Within r2SCAN meta-GGA, YGe (Cmcm) is found to have an E_form of -0.92 eV atom⁻¹.
Within r²SCAN+rVV10, PbWTe3 (Pnma) is found to have a D_calc of 9.19 g/cm3, an energy above the convex hull of competing phases of 137 meV/atom, an energy of cohesion of 3.93 eV atom⁻¹ and a total DOS at the Fermi energy of 0.37 per eV per atom.
Tl3In(PO4)4 (P2/m) was studied in r²SCAN+rVV10, where its atomic volume equals 12.7 Å³/atom.
a NbCu2Hg2(0 0 1) slab (I4/mmm) (slab: large) was studied in r2SCAN meta-GGA, where its H adsorption energy (r2SCAN) equals 0.50 eV.
Within HSE06 hybrid DFT, Ag2Cd2P3S9 (C2) is found to have a computed bandgap of 2.87 eV.
Sr4AgAsSeS2 (P63/mmc) was studied in HSE06 hybrid DFT, where its computed smallest direct band-gap energy Eg,dir equals 1.28 eV, its computed energy gap including spin-orbit interaction equals 0.90 eV, its D_calc equals 4.51 g/cm3 and its energy above the convex hull of competing phases equals 20 meV/atom.
Within r²SCAN+rVV10, KSc3O5 (C2/m) is found to have a G of 57 GPa and an elastic modulus of 145 GPa.
Within r2SCAN meta-GGA, RuOsSi4 (Cmce) is found to have a D_calc of 7.96 g/cm3 and an energy above the convex hull of competing phases of 1 meV/atom.
The (21-30) surface of wurtzite InN (P63mc) was studied in r2SCAN meta-GGA, where its surface formation energy equals 1.53 J m⁻².
KSr2Cr4P4 (C2/m) was studied in r²SCAN+rVV10, where its bulk modulus B equals 27 GPa.
WSi2N4 (P63/mmc) was studied in r2SCAN meta-GGA, where its D_calc equals 6.71 g/cm3, its energy above the convex hull of competing phases equals -74 meV/atom and its energy of cohesion equals 6.32 eV atom⁻¹.
K3TlNbO3F3 (P4mm) was studied in r2SCAN meta-GGA, where its high-frequency dielectric constant ε∞ (r2SCAN) equals 3.29.
ZnAlPSe (R3m) was studied in HSE06 hybrid DFT, where its computed smallest direct band-gap energy Eg,dir equals 2.95 eV and its computed energy gap including spin-orbit interaction equals 2.46 eV.
Within r2SCAN meta-GGA, Mn3Ga2C (P4132) is found to have an atomic volume of 11.8 Å³/atom.
Within r2SCAN meta-GGA, Ti4NiCd4 (I4/mmm) is found to have an E_form of -0.11 eV atom⁻¹.
TaRuTe2 (P2/c) was studied in r2SCAN meta-GGA (remark: the magnetic order is undecided), where its magnetization M equals 0.00 μ_B/atom.